Simulation summary

1. cubic IrMoTi2 (Fm-3m): DFT (PBEsol) average volume per atom 15 Å^3/atom
2. rhombohedral Ti4C3N (R-3m), -2% isotropic strain within the (0001) plane: DFT (PBE) average volume per atom 10 Å^3/atom
3. orthorhombic Al2GaN3 (Immm), -0.8% [100] uniaxial strain: DFT (PBEsol) average volume per atom 9 Å^3/atom
4. cubic Zn4S3O (P-43m): DFT (PBE) average volume per atom 18 Å^3/atom